Simulation summary

| crystal | symmetry | case | theory | result |
|---|---|---|---|---|
| NbWS2Se2 | P-6m2 | F substituting for S, 1 in 8 | r2SCAN+D3(BJ) | cell parameter a 3.290 angstrom; cell length c 12.57 angstrom; average distance from the dopant site to its 3 nearest neighbors 2.291 angstrom; atomic volume change ΔΩ/Ω_0 -1.349 % |
| Bi2Sb2SeTe5 | Cm, no. 8 | - | PBE+D3(BJ) | cell parameter a 20.05 angstrom; b 4.286 angstrom; cell length c 7.416 angstrom; crystallographic density D_x 7.238 g/cm³; average nearest-neighbor distance 3.037 angstrom; lattice angle β of the conventional cell 97.06 degrees |
| Mo5Ti | P4/mmm, no. 123 | - | DFT-PBE | cell parameter a 3.158 angstrom; cell length c 9.512 angstrom; crystallographic density D_x 9.239 g/cm³; average nearest-neighbor distance 2.726 angstrom; avg. distance from Ti to its 8 NNs 2.759 angstrom |
| Al7PAs6 | Cm | Ge substituting for Al (site 1 of 4), 1 in 14 | DFT-PBE | cell parameter a 7.006 angstrom; b 28.20 angstrom; cell length c 4.061 angstrom; average distance from the dopant site to its 4 nearest neighbors 2.529 angstrom; atomic volume change ΔΩ/Ω_0 0.757 % |
| AlGaS3 | P-1, no. 2 | - | DFT-PBE | cell parameter a 3.644 angstrom; b 7.034 angstrom; cell length c 7.961 angstrom |
| AlBN2 | - | free-standing 2D crystal | DFT-PBE | cell parameter a 2.773 angstrom; b 4.998 angstrom; vertical distance between the top and bottom atoms 0.000 angstrom |
| NiMnP | Pnma, no. 62 | - | DFT-PBE | cell parameter a 5.870 angstrom; b 3.438 angstrom; cell length c 6.762 angstrom; crystallographic density D_x 7.039 g/cm³; average nearest-neighbor distance 2.241 angstrom; separation of the closest pair of atoms 2.182 angstrom |
| Nb2CrCN2 | Imm2, no. 44 | - | DFT-r2SCAN | cell parameter a 3.087 angstrom; b 4.358 angstrom; cell length c 9.250 angstrom; crystallographic density D_x 7.415 g/cm³; average nearest-neighbor distance 2.147 angstrom; separation of the closest pair of atoms 2.082 angstrom |